Computed values

SG4 predicts that a neutral C monovacancy (site 3 of 3) in SnSi5C3Ge3 in Pmm2 (48-atom cell) has a N(E) within ~0.4 eV of EF of 0.180 states/eV per atom.
r²SCAN+rVV10 predicts that Sn substituting for In (site 8 of 8) in Mg2In4Ga in P1 (1 in 16) has a N(E) within ~0.4 eV of EF of 0.381 states/eV per atom.
optPBE-vdW predicts that Cu substituting for Ni in UNi4Zn in F-43m (1 in 16) has a N(E) within ~0.4 eV of EF of 1.646 states/eV per atom.
DFT (LDA) gives Pb substituting for Ti (next to 3 C) in Ti4Ga2CN in P-3m1 (1 in 16) a N(E) within ~0.4 eV of EF of 0.432 states/eV per atom.
DFT (r2SCAN) gives Ge substituting for In in MgIn2Ga9 in P4/mmm (1 in 8) (remark: doubtful: it relaxed to a cell whose proportions differ from the given one's by over 8%) a N(E) within ~0.4 eV of EF of 0.384 states/eV per atom.
DFT (LDA) gives NbWS2Se2 in Cm a N(E) within ~0.4 eV of EF of 0.446 states/eV per atom.
DFT (PBEsol) gives Sc substituting for Eu (8-fold site) in Eu5Bi3 in P63/mcm (1 in 20) a N(E) within ~0.4 eV of EF of 3.760 states/eV per atom, a spin polarisation in the vicinity of the Fermi level of 97.14 %, a total spin moment ms of the cell of 138 Bohr magnetons and a maximum site-projected spin moment of 7.043 Bohr magnetons.
DFT (r2SCAN) gives Cu substituting for Mg (next to 4 Ir, 4 Mg and 3 Si) in Mg3Ir2ZnSi2 in P3m1 (1 in 12) a N(E) within ~0.4 eV of EF of 0.289 states/eV per atom.
DFT (r2SCAN) predicts that Sc substituting for Pt in L12 Pt3Ag in Pm-3m (1 in 24) has a N(E) within ~0.4 eV of EF of 0.751 states/eV per atom.
hybrid DFT (HSE06) gives Mn3Ga4 in R-3m a N(E) within ~0.4 eV of EF of 0.410 states/eV per atom, a spin polarisation in the vicinity of the Fermi level of -36.07 % and a maximum site-projected spin moment of 3.668 Bohr magnetons.
DFT (LDA) predicts that a neutral Mo vacancy (site 3 of 4) in Mo4C3 in R3m (28-atom cell) has a N(E) within ~0.4 eV of EF of 0.578 states/eV per atom.
v2-sregTM gives ordered SrAl0.5In0.5 in Cm a N(E) within ~0.4 eV of EF of 0.697 states/eV per atom.
hybrid DFT (HSE06) gives Nb2PdSi2 in P4/mbm a N(E) within ~0.4 eV of EF of 0.431 states/eV per atom.
hybrid DFT (HSE06) predicts that Ga substituting for Ge in CrCoGe in P63/mmc (1 in 12) has a N(E) within ~0.4 eV of EF of 0.351 states/eV per atom, a spin polarisation in the vicinity of the Fermi level of 23.55 %, a total spin moment ms of the cell of 42.2 Bohr magnetons and a maximum site-projected spin moment of 2.962 Bohr magnetons.
DFT (PBEsol) predicts that Au substituting for Pt (site 1 of 5) in NbPt12Zn3 in P4/mmm (1 in 24) has a N(E) within ~0.4 eV of EF of 0.639 states/eV per atom.
DFT (r2SCAN) gives CuAu3Li16 in I4/m a N(E) within ~0.4 eV of EF of 0.333 states/eV per atom and an energy relative to the composition-weighted average of AuLi4 and CuLi4 in their I4/m forms of 0.506 meV per atom.
DFT (r2SCAN) predicts that a neutral H interstitial defect in Ti2Hf3C3N2 in R3m (40-atom cell) has a N(E) within ~0.4 eV of EF of 0.248 states/eV per atom.
DFT (PBEsol) predicts that Co substituting for Cr in L12-ordered CrPt3 (1 in 8) has a N(E) within ~0.4 eV of EF of 1.206 states/eV per atom, a spin polarisation in the vicinity of the Fermi level of 38.26 % and a maximum site-projected spin moment of 2.714 Bohr magnetons.
vdW-DF-cx gives MnCrGa in Fmm2 a N(E) within ~0.4 eV of EF of 0.720 states/eV per atom.
DFT (r2SCAN) gives Mg14MnBi in P-6m2 a N(E) within ~0.4 eV of EF of 0.430 states/eV per atom, a spin polarisation in the vicinity of the Fermi level of -18.37 % and a maximum site-projected spin moment of 4.385 Bohr magnetons.
r²SCAN+rVV10 gives WPt2Ni2 in C2/m a N(E) within ~0.4 eV of EF of 0.830 states/eV per atom.
DFT (PBEsol) predicts that Al substituting for Pt in PtAg3 in Pm-3m (1 in 8) has a N(E) within ~0.4 eV of EF of 0.275 states/eV per atom.
GFN1-xTB (tight binding) predicts that a neutral S-on-Se antisite in Mo3ReS6Se2 in Pmm2 (24-atom cell) (remark: doubtful: it relaxed to a cell whose proportions differ from the given one's by over 8%) has a N(E) within ~0.4 eV of EF of 0.183 states/eV per atom.
vdW-DF2 gives Sn substituting for Bi in Sc2PBi in P63/mmc (1 in 8) a N(E) within ~0.4 eV of EF of 0.544 states/eV per atom.
WC predicts that Ag substituting for Pb in PtPb2 in I4/mcm (1 in 16) has a N(E) within ~0.4 eV of EF of 0.490 states/eV per atom.
r²SCAN-L predicts that Nb substituting for Al in FeSi-type PdAl (1 in 16) has a N(E) within ~0.4 eV of EF of 0.227 states/eV per atom.
DFT (PBEsol) predicts that a substitutional Au dopant in rhombohedral Sb (1 in 32) has a N(E) within ~0.4 eV of EF of 0.358 states/eV per atom.
SG4 gives Pt5PbSi in P4/mmm a N(E) within ~0.4 eV of EF of 0.222 states/eV per atom.
hybrid DFT (HSE06) predicts that Ni3CuO in Pm-3m has a N(E) within ~0.4 eV of EF of 0.454 states/eV per atom.
optB88-vdW predicts that Zn substituting for Pt in Hf4PtPd in P4/mmm (1 in 4) has a N(E) within ~0.4 eV of EF of 0.646 states/eV per atom.
DFT (PBEsol) gives Si substituting for Ge in Mg2Co2Ge in C2/m (1 in 6) a N(E) within ~0.4 eV of EF of 0.635 states/eV per atom.
DFT (PBEsol) gives Zr2InN in P63/mmc a N(E) within ~0.4 eV of EF of 0.395 states/eV per atom.